Task: estimate the rev-vdW-DF2//r2SCAN+rVV10 result for benzaldehyde adsorbed on amorphous SiO2 with 4.1 OH per nm² (associative (non-dissociative) adsorption at 0.69 nm⁻²) (remark: the same calculation in r2SCAN+rVV10 missed its lab check; one small patch, and a learned potential made the glass; the surface is metastable, as it has a lower form; at best metastable, as a reacted form is lower in r2SCAN+rVV10).
Answer: adsorption energy (negative if bound) -1.26 eV